Calculated properties

Task: estimate the rev-vdW-DF2 result for subsurface interstitial O under the Si/Ti-terminated TiSi(210) surface (axes b < c < a, the most weakly bound atom of an adsorbed layer of 10.3 O atoms/nm² (10 per cell), with the others left on the surface, most stable site up to 2.15 Å deep).
Answer: perpendicular height of oxygen measured from the outermost atoms of the clean surface -0.64 Å, shortest O–Si distance 1.71 Å, shortest O–Ti distance 2.01 Å, r(O···O) to the closest other O in the layer 2.45 Å and QTAIM charge of O -1.46 e